Simulation summary

Compound; Case; Theory; Remark; Result
layered perovskite Sr₄Ti₃O₁₀ (Ruddlesden-Popper type) with Pb occupying 2 of the Sr sites in every 2 formula units; lowest arrangement found, stress-free, space group P-1, the ideal Ruddlesden-Popper cell's axes a ≤ b; PBEsol on r2SCAN+rVV10 geometries; not checked against measurements; "avg. Ti Born effective charge (BEC, aa component) 7.11 e; average Born dynamical charge of Ti along b 6.70 e; avg. Ti Born effective charge (BEC, cc component) 6.45 e; avg. O Born effective charge (BEC, aa component) -3.22 e; average Born dynamical charge of O along b -3.10 e; avg. O Born effective charge (BEC, cc component) -3.09 e"
anatase TiO2 with 1 In for Ti and 1 Sb for Ti in 16 formula units; lowest arrangement found, stress-free, space group P1, the ideal anatase cell's axes a ≤ b; PBEsol on r2SCAN+rVV10 geometries; not checked against measurements; "avg. Ti Born effective charge (BEC, aa component) 6.32 e; average Born dynamical charge of Ti along b 6.24 e; avg. Ti Born effective charge (BEC, cc component) 5.55 e; avg. Sb Born effective charge (BEC, aa component) 5.82 e; average Born dynamical charge of Sb along b 5.97 e; avg. Sb Born effective charge (BEC, cc component) 5.05 e"